Computed values

crystal & space group & method & result \\
\hline
SnCSi$_6$ & P$\bar{4}$2m & DFT (LDA) & lattice constant a 5.298 Å; lattice constant c 5.169 Å \\
KTlCl2 & P-3m1 & DFT-PBEsol & lattice constant a 4.321 Å; lattice constant c 7.641 Å; density 4.225 g/cm³; mean distance to the nearest neighbour 3.126 Å; shortest distance between two atoms 3.110 Å \\